DFT-LDA run on Si9C7 in P3m1 (remark: doubtful: the cell's symmetry or starting geometry may have kept it from a lower structure) finished: density of states N(E) averaged over approximately EF ± 0.4 eV = 0.204 states/eV per atom
DFT (PBEsol) run on Cd2SnPbPAs3 in P1, (001)-plane biaxial strain: +1% finished: volume = 28.2 Å^3/atom
rSCAN run on K3Na2Br5 in I4/mmm finished: harmonic mean of the directional hole effective masses = 1.488 m_e
DFT (PBEsol) run on CeAu4ZnGa in P4/nmm finished: calculated energy gap = 0.00 eV